First-principles data

When the reaction H2* + Cl* → HCl* + H* on Si-terminated NiSi2(111) precovered with 9.5 Cl per nm² (lateral cell area: 1.15 nm²) is calculated with rev-vdW-DF2 (remark: the barrier may be too high, as the path starts above the reactants' lowest state; the surface itself rearranges; the layer rearranges into a higher form than its reference, and a lower one may exist; DFT didn't follow the whole path), the length of the breaking H-H bond at the TS is 1.08 Å, the H–Cl distance in the transition state, forming bond is 1.55 Å, the ν_imag of the transition state (magnitude, slab frozen) is 567 cm-1, the net atomic Bader charges summed over the adsorbate in the transition state is -0.41 e and the zero-point energy correction to the forward activation energy is -0.02 eV.

When F-precovered Ru(0001) (11.8 × 10¹⁴ F cm⁻²): H2* → 2 H* (lateral cell area: 1.02 nm²) is calculated with rev-vdW-DF2, the length of the breaking H-H bond at the TS is 1.89 Å, the ν_imag of the transition state (magnitude, slab frozen) is 46 cm-1, the net atomic Bader charges summed over the adsorbate in the transition state is -0.10 e and the zero-point energy correction to the forward activation energy is 0.01 eV.

When the reaction H2* → 2 H* on Ir(211) precovered with 2.2 (Cp) per nm² (1.82 nm² cell) is calculated with rev-vdW-DF2 (remark: the saddle is mainly another motion than the bond's breaking), the length of the breaking H-H bond at the TS is 0.78 Å, the ν_imag of the transition state (magnitude, slab frozen) is 274 cm-1, the net atomic Bader charges summed over the adsorbate in the transition state is -0.02 e and the zero-point energy correction to the forward activation energy is -0.01 eV.

When the reaction H2* → 2 H* on Ni/Si-terminated NiSi(111) precovered with 6.9 Cl per nm² (1.16 nm² cell) is calculated with rev-vdW-DF2 (remark: DFT didn't follow the whole path), the length of the breaking H-H bond at the TS is 1.55 Å, the ν_imag of the transition state (magnitude, slab frozen) is 616 cm-1, the net atomic Bader charges summed over the adsorbate in the transition state is -0.13 e and the zero-point energy correction to the forward activation energy is 0.01 eV.

When the reaction H2* → 2 H* on Si-terminated PtSi(011) (axes b < a < c) precovered with 6.3 Cl per nm² (lateral cell area: 1.58 nm²) is calculated with rev-vdW-DF2 (remark: the surface itself rearranges), the length of the breaking H-H bond at the TS is 1.30 Å, the ν_imag of the transition state (magnitude, slab frozen) is 799 cm-1, the net atomic Bader charges summed over the adsorbate in the transition state is 0.07 e and the zero-point energy correction to the forward activation energy is 0.02 eV.

When H2* → 2 H* on Al/Co-terminated CoAl(110) at 7.7 CH3 nm⁻² precoverage (lateral cell area: 0.91 nm²) is calculated with rev-vdW-DF2, the length of the breaking H-H bond at the TS is 1.00 Å, the ν_imag of the transition state (magnitude, slab frozen) is 935 cm-1, the net atomic Bader charges summed over the adsorbate in the transition state is -0.42 e and the zero-point energy correction to the forward activation energy is -0.02 eV.